Computed values

formula	symmetry	case	method	remark	ionization potential (semilocal DFT) [eV]	χ (semilocal DFT) [eV]
Rb₂WSb₆O₁₈(IO₃)₂(0001)	P-3m1, No. 164	-	r2SCAN+rVV10	-	4.97	1.98
Ba₂CdO₃(010)	Imm2, No. 44	-	r2SCAN+rVV10	-	2.88	1.41
Sr4Sm4Ga3AlO16	C2	(001) surface, against: CdTe	r2SCAN	4f levels left out	4.51	0.08
Ba₂MgO₃(010)	C2/c, No. 15	-	r2SCAN+rVV10	-	3.17	-0.88